Calculated properties

| compound | space group | method | density [g/cm3] | cohesive energy of the solid [eV atom⁻¹] | electronic DOS g(EF) [per eV per atom] |
|---|---|---|---|---|---|
| cubic Ta3Ru4Ga | Im-3m, #229 | r2SCAN | 13.92 | 6.92 | 0.738 |